{"formula": "a single Mo adatom on Ta(110) with Pd in a quarter of its top layer", "xc": "transition-state theory on PBEsol with r2SCAN+rVV10's prefactor", "remark": "not checked against measurements; the added element's arrangement is assumed", "rate constant k_hop(25 °C) per path, easiest direction [s⁻¹]": 3e-07, "rate constant k_hop(100 °C) per path, easiest direction [s⁻¹]": 0.0022, "rate constant k_hop(250 °C) per path, easiest direction [s⁻¹]": 59, "rate constant k_hop(400 °C) per path, easiest direction [s⁻¹]": 17000}
{"formula": "individual Co adatom on Cu(111) in the presence of 0.25 ML of coadsorbed S", "xc": "transition-state theory on RPBE with r2SCAN+rVV10's prefactor", "remark": "not checked against measurements; the added element's arrangement is assumed", "rate constant k_hop(25 °C) per path, easiest direction [s⁻¹]": 400, "rate constant k_hop(100 °C) per path, easiest direction [s⁻¹]": 43000, "rate constant k_hop(250 °C) per path, easiest direction [s⁻¹]": 8.7e+06, "rate constant k_hop(400 °C) per path, easiest direction [s⁻¹]": 1.6e+08}
{"formula": "Mo/Ti(0001) (single adatom)", "xc": "transition-state theory on RPBE with PBEsol's prefactor", "remark": "the same calculation in r2SCAN+rVV10 missed its lab check on barriers; functionals disagree on its spin", "rate constant k_hop(25 °C) per path, easiest direction [s⁻¹]": 4.7e+09, "rate constant k_hop(100 °C) per path, easiest direction [s⁻¹]": 1.5e+10, "rate constant k_hop(250 °C) per path, easiest direction [s⁻¹]": 6e+10}
{"formula": "single W adatom on 1.5% biaxially tensile-strained Ru(0001)", "xc": "transition-state theory on PBEsol with r2SCAN+rVV10's prefactor", "remark": "not checked against measurements", "rate constant k_hop(25 °C) per path, easiest direction [s⁻¹]": 75, "rate constant k_hop(100 °C) per path, easiest direction [s⁻¹]": 9600, "rate constant k_hop(250 °C) per path, easiest direction [s⁻¹]": 2.4e+06, "rate constant k_hop(400 °C) per path, easiest direction [s⁻¹]": 5.3e+07}
{"formula": "Al self-adatom on Al(111) with 25 at.% Ge in the outermost layer", "xc": "transition-state theory on RPBE with r2SCAN+rVV10's prefactor", "remark": "not checked against measurements; the added element's arrangement is assumed; only a scale, as the barrier is under 3 kT", "rate constant k_hop(250 °C) per path, easiest direction [s⁻¹]": 3.5e+11, "rate constant k_hop(400 °C) per path, easiest direction [s⁻¹]": 5.9e+11}
{"formula": "single adatom of Cu on Mo(110) with one quarter of its top-layer sites taken by Ga", "xc": "transition-state theory on PBEsol with r2SCAN+rVV10's prefactor", "remark": "not checked against measurements; the added element's arrangement is assumed", "rate constant k_hop(25 °C) per path, easiest direction [s⁻¹]": 19000, "rate constant k_hop(100 °C) per path, easiest direction [s⁻¹]": 700000, "rate constant k_hop(250 °C) per path, easiest direction [s⁻¹]": 4.3e+07, "rate constant k_hop(400 °C) per path, easiest direction [s⁻¹]": 4.3e+08}
{"formula": "Ru/Au(100) (single adatom)", "xc": "transition-state theory on PBEsol with r2SCAN+rVV10's prefactor", "remark": "the same calculation in r2SCAN+rVV10 missed its lab check on barriers; the adatom is metastable, as it's lower once it enters or rearranges the surface", "rate constant k_hop(25 °C) per path, easiest direction [s⁻¹]": 1.3e-11, "rate constant k_hop(100 °C) per path, easiest direction [s⁻¹]": 6.8e-07, "rate constant k_hop(250 °C) per path, easiest direction [s⁻¹]": 0.17, "rate constant k_hop(400 °C) per path, easiest direction [s⁻¹]": 170}
{"formula": "a single Mo adatom on Co(0001) with Bi in a quarter of its top layer", "xc": "transition-state theory on RPBE", "remark": "not checked against measurements; the adatom is metastable, as it's lower once it enters or rearranges the surface; the added element's arrangement is assumed", "rate constant k_hop(25 °C) per path, easiest direction [s⁻¹]": 8.2, "rate constant k_hop(100 °C) per path, easiest direction [s⁻¹]": 1600, "rate constant k_hop(250 °C) per path, easiest direction [s⁻¹]": 680000, "rate constant k_hop(400 °C) per path, easiest direction [s⁻¹]": 1.9e+07}